| Crystal | Symmetry | Case | Functional | Result |
|---|---|---|---|---|
| tantalum cobalt nickel silicide TaCo$_{2}$NiSi$_{5}$ | - | thin film exposing the (11$\bar{2}$0) face, about 8 Å thick (on the ordered crystal's own axes), with Ru for the outermost Co | PBEsol | nearest-neighbor distance averaged over all atoms 2.322 Å; out-of-plane distance between the outermost atoms 5.974 Å; minimum distance d$_{min}$ from a substitution site to any atom in the rest of the slab 2.360 Å |
| BaSiF6 | R-3m | (11-20) surface, 14.4 Å film | HSE06 | nearest-neighbor distance averaged over all atoms 1.830 Å; separation of the film's two opposite outermost atomic planes 13.26 Å; shortest interatomic distance 1.661 Å |
| cobalt palladium silicide CoPdSi | P4/nmm | (1 0 0) surface plane, 3.5 Å film | r2SCAN | nearest-neighbor distance averaged over all atoms 2.346 Å; separation of the film's two opposite outermost atomic planes 1.853 Å; shortest interatomic distance 2.325 Å |
| Ag$_{2}$TlAsS$_{4}$ | I222 | (0 1 0) surface plane, 10.1 Å film | r2SCAN | nearest-neighbor distance averaged over all atoms 2.399 Å; separation of the film's two opposite outermost atomic planes 9.562 Å; shortest interatomic distance 2.157 Å |
| MgZnSSe | R3m | (11$\bar{2}$0) surface plane, 4.0 Å film | r2SCAN | nearest-neighbor distance averaged over all atoms 2.306 Å; separation of the film's two opposite outermost atomic planes 2.338 Å; shortest interatomic distance 2.249 Å |
| yttrium scandium nitride YScN$_{2}$ | I4$_{1}$/amd | (0 0 1) surface plane, 13.9 Å film | HSE06 | nearest-neighbor distance averaged over all atoms 2.245 Å; separation of the film's two opposite outermost atomic planes 11.77 Å; shortest interatomic distance 2.090 Å |
| Ge$_{2}$C | I$\bar{4}$m2 | (1 0 0) surface plane, 5.2 Å film | r2SCAN | nearest-neighbor distance averaged over all atoms 2.055 Å; separation of the film's two opposite outermost atomic planes 4.780 Å; shortest interatomic distance 1.929 Å |
| Sc$_{5}$Pd$_{4}$Zn intermetallic | P4/mmm | (1 1 0) surface plane, 9.2 Å film | r2SCAN | nearest-neighbor distance averaged over all atoms 2.750 Å; separation of the film's two opposite outermost atomic planes 7.144 Å; shortest interatomic distance 2.670 Å |
| zirconium nickel phosphide Zr$_{4}$NiP | P4/mcc | (1 0 1) surface plane, 8.1 Å film | r2SCAN | nearest-neighbor distance averaged over all atoms 2.631 Å; separation of the film's two opposite outermost atomic planes 6.653 Å; shortest interatomic distance 2.535 Å |
| yttrium nickel phosphide YNiP$_{2}$ | I$\bar{4}$m2 | (1 0 0) surface plane, 5.7 Å film | r2SCAN | nearest-neighbor distance averaged over all atoms 2.338 Å; separation of the film's two opposite outermost atomic planes 3.901 Å; shortest interatomic distance 2.141 Å |
| PdAuBi$_{4}$ intermetallic | P2$_{1}$/c | (0 1 0) surface plane, 6.8 Å film | r2SCAN | nearest-neighbor distance averaged over all atoms 2.723 Å; separation of the film's two opposite outermost atomic planes 4.913 Å; shortest interatomic distance 2.698 Å |
| barium niobium oxide Ba$_{2}$Nb$_{2}$O$_{7}$ | C2/m | (1 1 0) surface plane, 6.2 Å film | HSE06 | nearest-neighbor distance averaged over all atoms 1.959 Å; separation of the film's two opposite outermost atomic planes 4.695 Å; shortest interatomic distance 1.800 Å |